DFT results

Calculations on NaSrTiBiO6 [F-43m] with WC yield a mean atomic volume of 12.9 A^3/atom. Calculations on Sr4N2HCl [R-3m] with MGGAC (remark: doubtful) yield a directionally averaged hole effective mass (harmonic mean) of 3.335 m_e. With HSE06+D3, we obtain for C10H10Cl2CdN6O2 [P-1] ((001) plane strained biaxially by +1.2%) a mean atomic volume of 11.1 A^3/atom. With PBEsol+DMFT, we obtain for NbAu2Co [P4/mmm] (in the unit cell of NbIr2Co) a maximum long-time d-shell magnetic moment in the paramagnetic phase of 0.447 Bohr magnetons, a largest instantaneous d-shell moment m_inst of 1.807 Bohr magnetons and a quasiparticle mass enhancement of 1.337.